DFT results

Formula, Symmetry, System, Method, Remark, Result
Mg3GaSn4, Pmmm, +0.5% biaxial strain in the (001) plane, DFT (LDA), -, "near-Fermi-level density of states (DOS, window half-width ≈ 0.2 eV) 0.435 states/eV per atom"
Ir2AgCu4, R3m, -, DFT-r2SCAN, -, "near-Fermi-level density of states (DOS, window half-width ≈ 0.2 eV) 0.605 states/eV per atom"
Fe5Co3PtNi, P4mm, -, DFT-r2SCAN, -, "near-Fermi-level density of states (DOS, window half-width ≈ 0.2 eV) 0.569 states/eV per atom; electron spin polarization in an energy window around EF -55.05 %; largest local magnetic moment (spin contribution) 3.070 μB"
MoPd8, I4/mmm, -1.5% biaxial strain in the (001) plane, DFT-HSE06, "doubtful: the average over energy may be far from the value at the Fermi level itself, and can even change the other way", "near-Fermi-level density of states (DOS, window half-width ≈ 0.2 eV) 0.442 states/eV per atom"
CePtSi, I4_1md, at 3 GPa, rVV10+SOC, -, "near-Fermi-level density of states (DOS, window half-width ≈ 0.2 eV) 2.048 states/eV per atom"
Rh5PtNi4, P3m1, -2.4% uniaxial strain along [0001], HSE12, "doubtful: the cells may be in different spin or electronic states, so their differences needn't come from the stated change", "near-Fermi-level density of states (DOS, window half-width ≈ 0.2 eV) 0.293 states/eV per atom; electron spin polarization in an energy window around EF -10.18 %; largest local magnetic moment (spin contribution) 1.536 μB"
Mo2CrNiN, P4/mmm, -, TPSS, -, "near-Fermi-level density of states (DOS, window half-width ≈ 0.2 eV) 1.010 states/eV per atom"
MoNi4, I4/m, -1% biaxial strain in the (110) plane, mBEEF, -, "near-Fermi-level density of states (DOS, window half-width ≈ 0.2 eV) 0.955 states/eV per atom"
YCu4Al2, I4/mmm, -3.6% biaxial strain in the (001) plane, AM05, -, "near-Fermi-level density of states (DOS, window half-width ≈ 0.2 eV) 0.377 states/eV per atom"
Ti2VSn, Cmcm, -, BLYP, -, "near-Fermi-level density of states (DOS, window half-width ≈ 0.2 eV) 1.054 states/eV per atom"
Ag2CuSbTe4, I-4, -, EV93, -, "near-Fermi-level density of states (DOS, window half-width ≈ 0.2 eV) 0.173 states/eV per atom"
Ge3Si3C2, Pmm2, "-3.6% uniaxial strain along [001], other dimensions held", WC, -, "near-Fermi-level density of states (DOS, window half-width ≈ 0.2 eV) 0.038 states/eV per atom"